Computed values

We ran r²SCAN+rVV10 on Pd4Pt4Bi (space group I4/mmm) and found that its ρ is 16.56 g/cm^3, its ΔE vs. competing phases is 18 meV per atom, its atomisation energy per atom is 5.09 eV/atom and its DOS at the Fermi level is 0.94 per eV per atom.

When delta-NiIn is calculated with r2SCAN, the ρ is 9.54 g/cm^3, the ΔE vs. competing phases is 110 meV per atom, the atomisation energy per atom is 3.62 eV/atom and the DOS at the Fermi level is 0.43 per eV per atom.

We ran r2SCAN on monoclinic In6 S7 (space group P2₁/m) and found that its ρ is 4.98 g/cm^3, its ΔE vs. competing phases is 23 meV per atom and its atomisation energy per atom is 3.40 eV/atom.

We ran r2SCAN on trigonal B2 Hf1 O5 (space group P3₁21) and found that its ρ is 6.97 g/cm^3, its ΔE vs. competing phases is 126 meV per atom and its atomisation energy per atom is 7.03 eV/atom.

When hexagonal Ag1 Al1 O2 (space group P6₃/mmc) is calculated with r2SCAN, the ρ is 6.29 g/cm^3, the ΔE vs. competing phases is -59 meV per atom and the atomisation energy per atom is 5.22 eV/atom.

We ran r2SCAN on orthorhombic N2 Si1 Zr4 (space group Cmcm) and found that its ρ is 6.50 g/cm^3, its ΔE vs. competing phases is 67 meV per atom, its atomisation energy per atom is 6.71 eV/atom and its DOS at the Fermi level is 0.42 per eV per atom.

When TiV2C2 (space group Immm) is calculated with r2SCAN, the ρ is 5.22 g/cm^3, the ΔE vs. competing phases is 13 meV per atom, the atomisation energy per atom is 6.58 eV/atom and the DOS at the Fermi level is 0.36 per eV per atom.

When tetragonal ordered GeSe₁.₅S₀.₅ (space group P4₂/nmc) is calculated with r²SCAN+rVV10, the ρ is 4.55 g/cm^3, the ΔE vs. competing phases is 36 meV per atom and the atomisation energy per atom is 3.49 eV/atom.